At the DFT (r2SCAN) level, cubic Pd32O (palladium oxide) in P-43m (no spin) shows a volume of 15 Å³/atom. According to DFT (r2SCAN), Ti5P3 in Pnma has a volume of 15 Å³/atom. At the DFT (r2SCAN) level, KMg2Cd2As3 in R-3m shows a volume of 26 Å³/atom. At the DFT (r2SCAN) level, orthorhombic CrCu48Sn15 intermetallic in Fmm2 shows a volume of 14 Å³/atom. According to DFT (r2SCAN), monoclinic Ba6Tb2Al4O15 (barium terbium aluminum oxide) in P2/c has a volume of 16 Å³/atom. At the hybrid DFT (HSE06) level, LiAlTe2 in Pna21 shows a volume of 30 Å³/atom. At the r2SCAN+rVV10 level, tetragonal PtGaSn intermetallic in P4/nmm shows a volume of 20 Å³/atom. At the hybrid DFT (HSE06) level, monoclinic Pb7Ni8ZrI8O48 in C2 shows a volume of 13 Å³/atom.